Calculated properties

crystal; space group; case; theory; result
Rb3Ag3As2; R-3m; on the lattice of K3Ag3As2; r²SCAN; "nearest-neighbor distance averaged over all atoms 2.897 angstrom; mean distance between the Rb site and its first-shell neighbors 3.711 angstrom"
Nb2PdSe4; No. 12; fixed Nb2PdTe4 cell; GGA-PBEsol; "nearest-neighbor distance averaged over all atoms 2.579 angstrom; mean distance between the Se site and its first-shell neighbors 2.766 angstrom"
ErTeBr; No. 59; fixed ErSeBr cell; rVV10; "nearest-neighbor distance averaged over all atoms 2.841 angstrom; average Te-site bond length (4 nearest neighbors) 3.034 angstrom"
Mo2CdC; R3m; on the lattice of Mo2GaC; r²SCAN; "nearest-neighbor distance averaged over all atoms 2.257 angstrom; average Cd-site bond length (13 nearest neighbors) 2.952 angstrom"
BaMn3O4; Cmmm; on the lattice of BaCu3O4; GGA-PBEsol; "nearest-neighbor distance averaged over all atoms 2.026 angstrom; average Mn-site bond length (4 nearest neighbors) 1.925 angstrom"
TlVF6; No. 148; fixed TlCrF6 cell; GGA-PBEsol; "nearest-neighbor distance averaged over all atoms 1.902 angstrom; average V-site bond length (6 nearest neighbors) 1.777 angstrom"
ZrTaSnSe6; No. 8; fixed ZrTaSnS6 cell; r²SCAN+rVV10; "nearest-neighbor distance averaged over all atoms 2.598 angstrom; average Se-site bond length (3 nearest neighbors) 2.631 angstrom"
Hf3Zr5Zn2; No. 38; fixed Hf3Ti5Zn2 cell; GGA-PBEsol; "nearest-neighbor distance averaged over all atoms 2.828 angstrom; average Zr-site bond length (12 nearest neighbors) 2.947 angstrom"
Sr2ScNbO6; I4/m; on the lattice of Sr2FeNbO6; r²SCAN; "nearest-neighbor distance averaged over all atoms 2.090 angstrom; average Sc-site bond length (6 nearest neighbors) 2.058 angstrom"
ScZrTaO6; No. 102; +0.75% shear deformation between [001] and [110]; r²SCAN; "nearest-neighbor distance averaged over all atoms 2.018 angstrom; smallest first-neighbour distance of scandium 2.104 angstrom; longest Sc–neighbour distance in the first coordination sphere 2.136 angstrom"
ScFe5; No. 191; +4.5% shear deformation between [1-100] and [11-20]; r²SCAN; "nearest-neighbor distance averaged over all atoms 2.491 angstrom; longest Fe–neighbour distance in the first coordination sphere 2.515 angstrom"
caesium hexafluorotantalate; No. 148; fixed TlTaF6 cell; GGA-PBEsol; "nearest-neighbor distance averaged over all atoms 2.047 angstrom; average Cs-site bond length (6 nearest neighbors) 2.983 angstrom"
delafossite PdCoO2; R-3m; +4.5% shear strain between [1-100] and [0001]; r²SCAN; "nearest-neighbor distance averaged over all atoms 1.917 angstrom; smallest first-neighbour distance of cobalt 1.889 angstrom; longest Co–neighbour distance in the first coordination sphere 1.900 angstrom"
Pb2MnWO6; C2/m; spins up-up-down; GGA-PBEsol; nearest-neighbor distance averaged over all atoms 2.078 angstrom
HfTiMo2N2; No. 6; +6.75% shear deformation between [001] and [010]; r²SCAN; "nearest-neighbor distance averaged over all atoms 2.075 angstrom; smallest first-neighbour distance of nitrogen 2.058 angstrom; longest N–neighbour distance in the first coordination sphere 2.219 angstrom"
Lu5Se4S; No. 139; -3% biaxial strain in (001), no Poisson relaxation; r²SCAN; "nearest-neighbor distance averaged over all atoms 2.662 angstrom; smallest first-neighbour distance of lutetium 2.539 angstrom; longest Lu–neighbour distance in the first coordination sphere 3.087 angstrom"